First-principles data

With GGA-PBEsol, we obtain for a single Ge adatom on Pd(100) an energy change when the adatom swaps with a surface atom of 0.504 eV.
With GGA-PBEsol, we obtain for a single Co adatom on Cu(100) with W in a quarter of its top layer (remark: a lower site may have been missed; the adatom is metastable, as it's lower once it enters or rearranges the surface; the adatom is partly embedded, or the surface buckles under it; probably depends on the cell's size; the added element's arrangement is assumed) an energy change when the adatom swaps with a surface atom of 0.518 eV.